| Crystal | System | Theory | Remark | Average O–Ag ICOHP of added O bonded to 4 Ag [eV] | Mean oxygen–silver bond order (ICOBI) for added oxygen bound to 4 Ag |
|---|---|---|---|---|---|
| initially bare Ag(100), after adsorbing 3.0 O per nm² | 1.33 nm² cell | r2SCAN+rVV10 | from a provisional projection | -1.38 | 0.21 |